{"formula": "AgCrTiS4", "sg": "No. 10", "xc": "PBEsol", "mean distance from the Ti site to its 6 nearest neighbours [Å]": 2.405}
{"formula": "TiSSe", "sg": "No. 10", "xc": "PBE+D3(BJ)", "mean distance from the Ti site to its 6 nearest neighbours [Å]": 2.475}
{"formula": "TiNbO4", "sg": "No. 14", "xc": "PBE", "mean distance from the Ti site to its 6 nearest neighbours [Å]": 2.035}
{"formula": "Ti3SiO8", "sg": "No. 12", "xc": "PBEsol", "mean distance from the Ti site to its 6 nearest neighbours [Å]": 1.954}
{"formula": "Hf2Ti2S7Se", "sg": "No. 8", "xc": "r2SCAN", "mean distance from the Ti site to its 6 nearest neighbours [Å]": 2.463}
{"formula": "TiPtS2Se2", "sg": "No. 10", "xc": "PBE+D3(BJ)", "mean distance from the Ti site to its 6 nearest neighbours [Å]": 2.477}
{"formula": "TiTa2NbN4", "sg": "No. 10", "xc": "PBEsol", "mean distance from the Ti site to its 6 nearest neighbours [Å]": 2.142}
{"formula": "TiSnS2Se2", "sg": "Pm", "xc": "PBE+D3(BJ)", "mean distance from the Ti site to its 6 nearest neighbours [Å]": 2.516}
{"formula": "Ta2Ti3CN4", "sg": "No. 8", "xc": "PBEsol", "mean distance from the Ti site to its 6 nearest neighbours [Å]": 2.174}
{"formula": "Ba4TiSnO8", "sg": "No. 12", "xc": "LDA", "mean distance from the Ti site to its 6 nearest neighbours [Å]": 1.980}
{"formula": "SiTi", "sg": "No. 119", "case": "on the lattice of SiGa", "xc": "PBEsol", "mean distance from the Ti site to its 6 nearest neighbours [Å]": 2.610}
{"formula": "TiMo3N4", "sg": "No. 12", "xc": "PBEsol", "mean distance from the Ti site to its 6 nearest neighbours [Å]": 2.127}
{"formula": "TiPtSe4", "sg": "No. 10", "xc": "PBE+D3(BJ)", "mean distance from the Ti site to its 6 nearest neighbours [Å]": 2.559}
{"formula": "TiMoN2", "sg": "No. 194", "xc": "LDA", "remark": "doubtful", "mean distance from the Ti site to its 6 nearest neighbours [Å]": 2.142}
{"formula": "TiZrSe3Te", "sg": "No. 11", "xc": "PBE+D3(BJ)", "mean distance from the Ti site to its 6 nearest neighbours [Å]": 2.661}
{"formula": "TiPdTe2S2", "sg": "P2/m", "xc": "r2SCAN", "mean distance from the Ti site to its 6 nearest neighbours [Å]": 2.669}
{"formula": "TiSnS4", "sg": "No. 10", "xc": "PBE+D3(BJ)", "mean distance from the Ti site to its 6 nearest neighbours [Å]": 2.450}
{"formula": "Ti3AlN4", "sg": "No. 12", "xc": "PBE", "mean distance from the Ti site to its 6 nearest neighbours [Å]": 2.129}
{"formula": "Ti4S4SeTe3", "sg": "No. 6", "xc": "r2SCAN+D3(BJ)", "mean distance from the Ti site to its 6 nearest neighbours [Å]": 2.583}
{"formula": "TiCl4", "sg": "No. 13", "xc": "PBE+D3(BJ)", "mean distance from the Ti site to its 6 nearest neighbours [Å]": 2.373}